Simulation summary

At the HSE level, defect complex of an oxygen vacancy and an added nitrogen atom near the a-HfO2/a-InGaZn4O7 heterointerface (a-HfO2 side of interface 1, d = 0.2 Å) (remark: one site in one model; a metastable level; includes a wider rearrangement of the stack; this method missed its lab check) shows a transition level above valence band of amorphous InGaZn4O7 (+4/+3) of 2.19 eV and a transition level above valence band of amorphous InGaZn4O7 (+3/+2) of 1.60 eV.
According to r²SCAN, an O vacancy with added N near the interface of amorphous Al2O3 on amorphous InGaZn4O7 (2.2 Å into the amorphous InGaZn4O7 from interface 1) (remark: one site in one model; the glass itself may hold the carrier; the defect moves or rebonds away from this site; includes a wider rearrangement of the stack; the same calculation in HSE06 missed its lab check) has a transition level above valence band of amorphous InGaZn4O7 (+5/+4) of 0.26 eV and a transition level above valence band of amorphous InGaZn4O7 (+4/0) of 0.39 eV.